Calculated properties

At the r2SCAN+rVV10 level, one triplet O2 molecule in borosilicate glass (BSG) with 4 B atoms per 15 Si atoms (Si30B8O72 cell) (at one cell's bottleneck, in a ring of 6 Si, 2 B and 8 O atoms, centred 2.05 Å from the nearest atom of the undisturbed glass, closest contact O to O 2.43 Å, at the transition state) (remark: the glass is a bond-switching model; the search can miss sites where the gas takes an electron or reacts) shows a harmonic wavenumber of the guest with the glass held still (highest mode) of 1620 cm-1, a harmonic wavenumber of the guest with the glass held still (2nd highest mode) of 300 cm-1, a harmonic wavenumber of the guest with the glass held still (3rd highest mode) of 250 cm-1, a harmonic wavenumber of the guest with the glass held still (4th highest mode) of 160 cm-1 and a harmonic wavenumber of the guest with the glass held still (5th highest mode) of 120 cm-1.
At the B3LYP-D4/C-PCM level, the third transition state in the aqueous cleavage of the Ge-Si bond of GeH2(SiH3)-SiH3 (a cluster model of SiGe) by F⁻ (6 further explicit waters, etchant at 1 mol/L, direct path with no adduct; at this point: H transfer) shows a Ge-Si distance (bond to the leaving group) of 4.150 Å and a magnitude of the imaginary frequency of 988 cm-1.
According to G0W0@ωB97X-D3(BJ)//ωB97X-D3(BJ), gaseous W(CO)4(NMe3) (name: tetracarbonyl(trimethylamine)tungsten) (remark: not checked against measurements) has a binding energy of occupied level 25 (counted from the highest, with levels of like energy grouped) of 32.8 eV and a binding energy of occupied level 26 (counted from the highest, with levels of like energy grouped) of 33.7 eV.
At the LC-ωPBE-D3(BJ)/SMD//B3LYP-D4 level, the aqueous cleavage of the Si-Ge bond of Si(OH)-Ge at a corner of a ten-atom cage cut from silicon and capped with H, as on a (111) face, with Si elsewhere (a cluster model of SiGe) by HF (3 additional explicit water molecules, 1 M etchant, associative mechanism) (remark: this method missed its lab check; no saddle was found, so a constrained structure stands in for it) shows a Gibbs energy of the second transition state relative to the separated reactants (Si-Ge breaks, 25 °C) of 88.6 kJ/mol.
At the DD-r2SCAN level, the tungsten-silicon pair (W_Hf–Si_Hf) in monoclinic HfO2 (space group P21/c, #14) (M_tot = 0 μ_B at q = +2, M_tot = 1 μ_B at q = +1) (remark: the host also self-traps holes; such values missed their lab check) shows a vertical emission energy if radiative (hole capture at charge +1) of 2.56 eV and a vertical photoionization energy (hole release from charge +2) of 4.47 eV.
According to rev-vdW-DF2, CH3CHI(ads) on Ru(0001) at a preadsorbed p-cymene coverage of 0.6 nm⁻² (1.59 nm² cell, cymene: p-cymene) (remark: this method missed its lab check on clean surfaces) has a formation energy (against CH4(g), HI(g) and H2(g)) of 1.96 eV.
At the HSE level, interstitial H near the interface of SiO2 on Si0.5Ge0.5(001) strained to Si (1.1 Å into the amorphous SiO2 from interface 2, bonded to 2 Si at charge +1, bonded to 1 Si at charge -1) (remark: one site in one model; its rebonding leaves an atom further out short of a bond) shows a net spin moment (charge state 0) of 1 μB, a length of the H atom's shortest bond, to Si (charge state 0) of 1.472 Å, an intrinsic atomic orbital (IAO) charge of the H atom (charge state 0) of -0.18 e and a largest Hirshfeld spin of one atom, on Ge (charge state 0) of 0.43 μB.
At the PBEsol on HSE06 geometries level, a platinum atom occupying a silicon lattice site (Pt_Si) in 3C-SiC (space group F-43m, #216) (3C polytype, charge 0, spin 1, about Cs symmetry, nucleus: C with 3 Si at 1.84 to 1.88 Å and 1 Pt at 2.04 Å, 2.04 Å from the atom with the most spin, mean of 2 alike) (remark: the ground state is unsure) shows an isotropic ¹³C hyperfine coupling a of 3.68 MHz, an axial ¹³C hyperfine coupling b (A∥ = a + 2b) of 6.12 MHz and a net spin on the atom (in its Voronoi cell) of 0.162 electrons.
According to rev-vdW-DF2, the reaction Cu(hfac)2* → Cu(hfac)* + hfac* on Al/Cu-terminated θ-CuAl2(101) (hfac: hexafluoroacetylacetonate) (remark: this method missed its lab check; a bond is so stretched that an adsorbate may be little more than its pieces; the program warned about an electronic state; it probably has a faster way to split; no saddle was found on the path; further bonds break past the saddle; the top lies below the separated reactants or products) has an energy of the proposed path's top above the adsorbed reactant of -0.04 eV.
According to r2SCAN+rVV10, a vacuum-separated ZrO2 (010) slab containing 6 cation planes and constructed from the non-centrosymmetric orthorhombic structure (space group Pca2_1) (polar along c, bare 2×1 cell, Si-doped (1 Si for Zr per 54 Å² cell), dopants at the outermost cation layer) (remark: not checked against measurements) has a mean change on doping in the bond vectors of cation layer 1 (counted from the face near the dopants) of 0.45 Å, a mean change on doping in the bond vectors of cation layer 2 (counted from the face near the dopants) of 0.22 Å, a mean change on doping in the bond vectors of cation layer 3 (counted from the face near the dopants) of 0.07 Å, a mean change on doping in the bond vectors of cation layer 4 (counted from the face near the dopants) of 0.02 Å, a mean change on doping in the bond vectors of cation layer 5 (counted from the face near the dopants) of 0.01 Å and a mean change on doping in the bond vectors of cation layer 6 (counted from the face near the dopants) of 0.01 Å.
According to ωB97M-V/SMD//B3LYP-D4, the first transition state in the aqueous cleavage of the In-O bond of In(OH)2(H2O)-OSn(OH)3 (a cluster model of an oxide of In, Ga, Zn or Sn, such as IGZO or ITO) by H3PO4 (3 further explicit waters, etchant at 1 mol/L, a path on which the metal first binds the new group; at this point: In-O forms) has a In-O Wiberg bond order (bond to the leaving group) of 0.41 and a In-O Wiberg bond order (forming bond) of 0.10.
According to r²SCAN, grain boundary diffusion of Co along the Σ5 (310)[001] symmetric tilt grain boundary in fcc Rh (remark: this method missed its lab check) has a segregation energy from its most stable site in bulk Rh (negative if bound) of -0.12 eV.
At the binary-encounter-Bethe (BEB) theory on G0W0 levels//ωB97X-D3(BJ) level, gaseous Si2H5 (name: disilanyl radical) (remark: not checked against measurements) shows a total electron-impact ionization cross section at 10 eV of 0.242 Å², a total electron-impact ionization cross section at 12 eV of 0.683 Å², a total electron-impact ionization cross section at 15 eV of 2.18 Å², a total electron-impact ionization cross section at 20 eV of 4.70 Å², a total electron-impact ionization cross section at 30 eV of 7.81 Å² and a total electron-impact ionization cross section at 50 eV of 9.43 Å².
According to binary-encounter-Bethe (BEB) theory on G0W0 levels//ωB97X-D3(BJ), gaseous SO2(OH) (name: hydroxodioxosulfur) (remark: not checked against measurements) has an electron-impact ionization rate coefficient (Maxwellian electrons, kT = 2 eV) of 5.7e-17 m³/s, an electron-impact ionization rate coefficient (Maxwellian electrons, kT = 3 eV) of 6.7e-16 m³/s, an electron-impact ionization rate coefficient (Maxwellian electrons, kT = 5 eV) of 5.8e-15 m³/s and an electron-impact ionization rate coefficient (Maxwellian electrons, kT = 10 eV) of 3.9e-14 m³/s.
According to LAK on r2SCAN geometries, a Ga atom (with a share of the trapped electrons; neighbours O at 1.86, 1.89 and 1.94 Å; nearest metal In at 2.69 Å; 1.48 Å from the defect) at an O vacancy with one H 3.2 Å away (charge -1; as H on metal; the missing O was bonded to 1 In, 1 Ga and 2 Zn; the metals nearest to the vacant site are Ga at 1.5 Å, In at 1.9 Å, Zn at 2.2 Å, In at 3.0 Å and In at 3.6 Å) in amorphous phase of In-Ga-Zn-O with 2:1:2 cation stoichiometry (remark: such values missed their lab check; a learned potential made the glass; metals trap two of the electrons, and in HSE06 such forms are almost never as stable as charge +1; the sign means little, as η is near 1) has a quadrupole coupling C_Q of ⁷¹Ga of -16.8 MHz and a field-gradient asymmetry η of 0.83.
At the HSE level, Hf on Ge's site in Ge4SeS3 (space group P-1) (an ordered alloy, on the 2i site with 3 S neighbours at a mean 2.44 Å) (remark: spin-orbit coupling matters here, and is left out; a less sure level; less sure for a partly filled d or f shell) shows a transition level above valence band (+2/+1) of 0.88 eV, a transition level below conduction band (+2/+1) of 0.76 eV, a transition level above valence band (+1/0) of 1.22 eV and a transition level below conduction band (+1/0) of 0.42 eV.
At the r2SCAN+rVV10 level, a gain peak (mostly the O-H stretch of hydrogen-bonded OH bonded to Si; the higher in wavenumber of 2 such) in the infrared difference spectrum (after less before, reacting groups only, field normal to the surface, 20 cm-1 line width) of the step O-H* + Si(nPr)(OMe)3 → O-Si(OMe)3* + C3H8 on amorphous SiO2 slab bearing 4.1 OH per square nanometer of surface (in-plane cell area of 1.5 nm²) (remark: such values missed their lab check in r2SCAN+rVV10; one small patch, and a learned potential made the glass; the product may have lower forms) shows a harmonic wavenumber of 3399 cm-1.
According to HISS, the gallium-boron pair (Ga_Si–B_Si) in diamond cubic Si (M_tot = 0 μ_B at q = 0, M_tot = 1 μ_B at q = -1) (remark: the spin is unsure; other motions may carry the capture; such barriers missed their lab check, and real ones can be far lower) has a Marcus capture barrier (electron capture at charge 0) of 0.19 eV.
At the PBEsol on HSE06 geometries level, the fluorine-carbon pair (F_O–C_O) in ordered Hf0.5Zr0.5O2 (space group Pc, #7) (polar orthorhombic phase, Hf and Zr in alternate (001) planes, charge 0, spin 1/2, on the O site with 1 Hf and 2 Zr at a mean 2.11 Å and the O site with 2 Hf and 2 Zr at a mean 2.19 Å, about C1 symmetry, nucleus: O with 2 Zr at 2.13 to 2.25 Å and 2 Hf at 2.15 to 2.25 Å, 2.55 Å from the atom with the most spin) (remark: this charge is never the stable one) shows an isotropic ¹⁷O hyperfine coupling a of -24.2 MHz, an axial ¹⁷O hyperfine coupling b (A∥ = a + 2b) of -10.0 MHz, a quadrupole coupling eQVzz/h of ¹⁷O of -1.20 MHz and a net spin on the atom (in its Voronoi cell) of 0.067 electrons.
According to LAK on r2SCAN geometries, an O atom (bonded to 1 In, 1 Ga and 2 Zn; 1.89 Å from the defect) at an O vacancy (charge 0; the missing O was bonded to 2 In and 2 Zn; nearest metals In at 1.8 Å, In at 1.9 Å, Zn at 2.0 Å, Zn at 2.6 Å and Ga at 3.7 Å) in amorphous phase of In-Ga-Zn-O with 5:1:6 cation stoichiometry (remark: such values missed their lab check; a learned potential made the glass) has a quadrupole coupling C_Q of ¹⁷O of 1.56 MHz.
At the r2SCAN+rVV10 on rescaled r2SCAN geometries level, Cl at a vacancy trap on the N sublattice of Ti2N (space group P42/mnm, #136) (Cl at a site neighboring 6 Ti) (remark: not checked against measurements; the lowest interstitial has a host atom off its site, which may take a high barrier to reach; in the undisturbed crystal it would dissolve less, bind to vacancies more strongly and perhaps move faster) shows a binding energy of interstitial Cl to the vacancy (positive if they attract, without zero-point energy) of 1.92 eV and a binding energy of interstitial Cl to the vacancy (positive if they attract, with zero-point energy from r2SCAN) of 1.92 eV.
At the r²SCAN level, Mg on Ni's site in Ni2Si (space group Pnma) (the lowest of the inequivalent sites) (remark: not checked against measurements) shows a solution energy (against bulk Mg and bulk Ni) of 1.21 eV.
At the ωB97M-V/SMD//B3LYP-D4 level, the third TS of the aqueous In(OH)2(H2O)-AsH2 + HF reaction (In-As bond-breaking pathway, cluster model of InAs) (6 further explicit waters, etchant at 1 mol/L, a path on which the metal first binds the new group; at this point: In-As breaks) shows a In-As Wiberg bond order (bond to the leaving group) of 0.10, an intrinsic atomic orbital charge on the central In of 1.58 e and an intrinsic atomic orbital charge on the leaving As of 0.13 e.
At the B3LYP-D4/C-PCM level, the first intermediate formed when aqueous HF cleaves the Si-N bond of the silicon nitride model cluster SiF3-N(SiH3)2 (2 further explicit waters, etchant at 1 mol/L, associative path; at this point: adduct) shows a Si-N distance (bond to the leaving group) of 1.729 Å.
According to r²SCAN, an O vacancy holding two H (charge +2) in amorphous In-Zn oxide (In:Zn = 1:2) (remark: not checked against measurements; a learned potential made the glass; without the cell's charged background, about 0.2 eV higher per unit of positive charge; with the core hole its sign may differ) has an initial-state O 1s binding-energy shift (averaged over the O other than a hydroxyl's within 4 Å of the defect, relative to the same atoms without it, mean over 7 sites) of 0.14 eV, an initial-state O 1s binding-energy shift (averaged over the O other than a hydroxyl's within 4 Å of the defect, relative to the same atoms without it, lowest of 7 sites) of 0.09 eV and an initial-state O 1s binding-energy shift (averaged over the O other than a hydroxyl's within 4 Å of the defect, relative to the same atoms without it, highest of 7 sites) of 0.18 eV.
According to harmonic transition-state theory on rev-vdW-DF2, bond cleavage in HCHO* yielding HCO* and H* on the (111) facet of Ir after preadsorption of 1.9 C5H4Et per nm² (in-plane cell area 1.61 nm²) (remark: this method missed its lab check on clean surfaces' barriers; the saddle is mainly another motion than the bond's breaking) has a log10 of the forward rate constant in s⁻¹ (200 °C) of 12.2, a log10 of the forward rate constant in s⁻¹ (300 °C) of 12.4, a log10 of the forward rate constant in s⁻¹ (400 °C) of 12.4 and a log10 of the backward rate constant in s⁻¹ (300 °C, per site at unit coverages) of 7.0.
At the HISS level, the vacancy-phosphorus pair (V_Si–P_Si) in zinc-blende Si0.5Ge0.5 (atomically ordered alloy, net magnetization 1 μB/cell (q = -2), 0 μB/cell (q = -3)) (remark: the same atoms are lower as another defect; such barriers missed their lab check, and real ones can be far lower) shows a classical capture barrier from the configuration-coordinate curves (electron capture at charge -2) of 0.02 eV, a Marcus capture barrier (electron capture at charge -2) of 0.02 eV and a Marcus capture barrier (hole capture at charge -3) of 2.24 eV.
According to RPBE-D3//r2SCAN+rVV10, WCl5 on a fluorinated β-Ga2O3(010) slab with 2.9 terminal and 8.7 bridging F per square nanometre (coverage 0.73 per nm², reacted: split into WCl4 (on F and Ga) and Cl (on Ga), 1 W-Cl bond opened) (remark: not checked against measurements; the surface is metastable, as it has a lower form; other products may be lower) has a reactive adsorption energy from the gas (negative if exothermic) of -1.80 eV.
According to harmonic transition-state theory on r2SCAN+rVV10//rev-vdW-DF2, Si3H8* + Br* → SiH3SiH2SiH2* + HBr* at the Si-terminated (110) facet of Mo3Si with 7.4 Br per nm² already preadsorbed (in-plane cell area 1.35 nm²) (remark: the same calculation in rev-vdW-DF2 missed its lab check on clean surfaces' barriers; it may split as it lands; the barrier may be too high, as the path starts above the reactants' lowest state; the layer rearranges into a higher form than its reference, and a lower one may exist) has a log10 of the forward rate constant in s⁻¹ (200 °C, per site at unit coverages) of -13.6, a log10 of the forward rate constant in s⁻¹ (300 °C, per site at unit coverages) of -9.4 and a log10 of the forward rate constant in s⁻¹ (400 °C, per site at unit coverages) of -6.4.
At the transition-state theory on PBE0-D3(BJ) on r2SCAN+rVV10 geometries level, one Ne atom in Sc2O3 glass (remark: not checked against measurements; a learned potential made the glass; uncertain by an order of magnitude or more; a real film may be far more permeable; in some cells one of the path's saddles is unconfirmed, so the barrier may be too low, or a lower path may be missing, or the gas only turns or shifts at the saddle) shows a log10 of the permeability in mol/(m s Pa) (dilute gas, 25 °C, median over 5 cells) of -60.0, a log10 of the permeability in mol/(m s Pa) (dilute gas, 200 °C, median over 5 cells) of -43.0 and a log10 of the permeability in mol/(m s Pa) (dilute gas, 400 °C, median over 5 cells) of -34.3.
According to r²SCAN, Co diffusion along the coincidence interface of Ru(0001) with β-Si3N4(0001) (near-coincidence 25:3 cell, rotated through 30°, Si3N4 layer under 2.6% and 2.6% in-plane strain) (remark: this method missed its lab check; an idealized interface) has a migration barrier of the pair of substitutional Co and a vacancy on Ru sites (along [2-1-10]) of 2.41 eV, a migration barrier of the pair of substitutional Co and a vacancy on Ru sites (along [01-10]) of 2.41 eV, a migration barrier of the Co interstitial or interstitialcy (along [2-1-10]) of 1.95 eV and a migration barrier of the Co interstitial or interstitialcy (along [01-10]) of 1.95 eV.
According to HSE06 on r2SCAN+rVV10 geometries, polar orthorhombic (Pca21) HfO2 with Sn on 6.25% of the cation sites ((111) epitaxial film, -2% biaxial strain, alloy modeled by one Hf30Sn2O64 SQS, polarization reversal of 32 formula units along the lowest path found without constraints) has a calculated band gap (at the transition state) of 5.7 eV.